HSE06 ΔSCF on r²SCAN+rVV10 geometries predicts that a surface F atom (bonded to 2 Hf; 0.3 Å below the adsorbate-free surface's top heavy atom; one of 3 alike) beside intact adsorbed Ta(NMe2)5 on fluorinated monoclinic HfO2(-111), with 18.3 F per nm² (coverage 0.76 per nm²) (remark: its lab check passed, but had no case like this; the surface is metastable, as it has a lower form; a bond of the surface opens) has a BE(F 1s) relative to E_vac of the surface prior to adsorption (single-line experimental calibration) of 692.45 eV.